EAM (force field) predicts that Ni3Fe in I4/mmm ((001) in-plane biaxial strain of -1.2%) has a strain-induced change in total energy of 4.297 meV atom⁻¹ and a mean in-plane stress σ∥ (positive = tensile) of -5.754 GPa.

MACE-MPA-0 (machine-learned potential) predicts that a sheet of Al2SeS (-1.5% biaxial strain in its plane) has a strain-induced change in total energy of 4.686 meV atom⁻¹ and a mean in-plane stress (σxx + σyy)/2 (negative in compression) of -1.804 N/m.

MACE-MPA-0 (machine-learned potential) predicts that Ga4Al3As7 in Cm (-2.4% biaxial strain in the (100) plane) has a strain-induced change in total energy of 13.01 meV atom⁻¹ and a mean in-plane stress σ∥ (positive = tensile) of -3.773 GPa.

PET-OMAD-S+D3(BJ) (machine-learned potential) gives W4S5Se3 in Pm ((001) in-plane biaxial strain of -1%) a strain-induced change in total energy of 3.298 meV atom⁻¹ and a mean in-plane stress σ∥ (positive = tensile) of -3.079 GPa.

PET-OMat-S (machine-learned potential) predicts that GeSi2N4 in Cc ((001) in-plane biaxial strain of -0.75%) has a strain-induced change in total energy of 1.753 meV atom⁻¹ and a mean in-plane stress σ∥ (positive = tensile) of -3.700 GPa.

LDA gives Sc2InN3 in Immm (-1.2% uniaxial strain parallel to [100]) a strain-induced change in total energy of 1.965 meV atom⁻¹ and a uniaxial tensile stress (negative in compression) of -4.651 GPa.

PBEsol gives low quartz (SiO2) (ε = +2% along [0001], all other strain components zero) a strain-induced change in total energy of 1.116 meV atom⁻¹ and a uniaxial tensile stress (negative in compression) of 1.799 GPa.

PET-OMat-S (machine-learned potential) gives FeNi2ZnAl2 in Pm (+1% uniaxial strain parallel to [001]) a strain-induced change in total energy of 0.533 meV atom⁻¹ and a uniaxial tensile stress (negative in compression) of 1.446 GPa.

PET-MAD-S 1.6+D3(BJ) (machine-learned potential) predicts that Pb2HfTiO6 in Fm-3m (-2.25% biaxial strain in (001), no Poisson relaxation) has a strain-induced change in total energy of 19.28 meV atom⁻¹ and a mean in-plane stress σ∥ (positive = tensile) of -11.27 GPa.

SevenNet-l3i5 (machine-learned potential) gives TiTa2Nb2N5 in C2/m ((001) in-plane biaxial strain of +1%) a strain-induced change in total energy of 2.747 meV atom⁻¹ and a mean in-plane stress σ∥ (positive = tensile) of 4.023 GPa.

PBEsol predicts that FeCoNi in Amm2 ((001) in-plane biaxial strain of +1.5%) (remark: doubtful) has a strain-induced change in total energy of 4.276 meV atom⁻¹.

PET-OMat-S (machine-learned potential) gives ZrTi4V2N7 in R3m ((0001) in-plane biaxial strain of +2%) a strain-induced change in total energy of 9.680 meV atom⁻¹ and a mean in-plane stress σ∥ (positive = tensile) of 7.724 GPa.

RPBE gives TiPtSi in F-43m (+0.5% uniaxial strain along [001]) a strain-induced change in total energy of 0.165 meV atom⁻¹ and a uniaxial tensile stress (negative in compression) of 0.606 GPa.

Tersoff (force field) predicts that C2Si in P3m1 (-3.6% biaxial strain in (0001), no Poisson relaxation) has a strain-induced change in total energy of 611.4 meV atom⁻¹ and a mean in-plane stress σ∥ (positive = tensile) of -201.6 GPa.

LDA predicts that a two-dimensional structure of InBiPBr (under an in-plane biaxial strain of +4%) has a strain-induced change in total energy of 21.06 meV atom⁻¹ and a mean in-plane stress (σxx + σyy)/2 (negative in compression) of 2.277 N/m.

PET-OMat-S (machine-learned potential) gives TaNb3As2P2 in Cm (ε = +1.6% along [100], all other strain components zero) a strain-induced change in total energy of 3.360 meV atom⁻¹ and a uniaxial tensile stress (negative in compression) of 3.912 GPa.